Within optB86b-vdW, a (112̄0) surface slab of HfTe (~7 Å thick, outermost Te replaced by Se) is found to have an electron affinity of 3.75 eV.

The (010) surface of Al3As2Sb (Pmn21) (12.4 Å film) was studied in DFT (LDA), where its electron affinity equals 4.43 eV.

Within DFT (r2SCAN), RaLi₂GeSe₄(100) (I4̄2m) (3.5 Å thin film) is found to have an electron affinity of 3.63 eV.

Within mBEEF, PbCs₂F₆(112̄0) (P3̄m1) (12.8 Å thin film) is found to have an electron affinity of 4.39 eV.

The (100) surface of BeCN2 (I-4m2) (14.8 Å film) was studied in hybrid DFT (HSE06), where its electron affinity equals 1.66 eV.

NpCs₂Br₆(111) (Fm3̄m) (12.7 Å thin film) was studied in PBEsol+SOC, where its electron affinity equals 4.52 eV.

Within DFT (PBEsol), IrBaGeO₆(112̄0) (P312) (5.1 Å thin film) (remark: not the ground state) is found to have an electron affinity of 5.36 eV.

Within TPSS, AlBNP(112̄0) (P3m1) (9.5 Å thin film) is found to have an electron affinity of 3.35 eV.

The (001) surface of SrPtH4 (Immm) (14.0 Å film) was studied in hybrid DFT (HSE06), where its electron affinity equals 3.89 eV.

The (10-11) surface of MgZn2N2 (P-3m1) (5.1 Å film) was studied in DFT (r2SCAN), where its electron affinity equals 3.26 eV.

Within SCAN+rVV10, a 2D form of Sn₂GeS₂Se₄ (C2/m) (number of layers: 2) is found to have an electron affinity of 5.52 eV.

Within r2SCAN+D3(BJ), a 2D form of aluminum chloride (R3̄) (number of layers: 2) is found to have an electron affinity of 2.06 eV.

The (100) surface of RbAuSeS2 (C2/c) (9.1 Å film) was studied in DFT (PBEsol) (remark: doubtful: the cells may differ in a second way, such as a distortion that only some of them made, so their differences needn't come from the stated change), where its electron affinity equals 3.40 eV.

GaCdSbTe(112̄0) (R3m) (8.8 Å thin film) was studied in DFT (PBEsol), where its electron affinity equals 3.87 eV.

Within DFT (PBEsol), the (100) surface of GdCuOSe (P4/nmm) (5.8 Å film) is found to have an electron affinity of 3.04 eV.

lithium hexafluorogermanate(001) (P4₂/mnm) (8.8 Å thin film) was studied in hybrid DFT (HSE06), where its electron affinity equals 1.34 eV.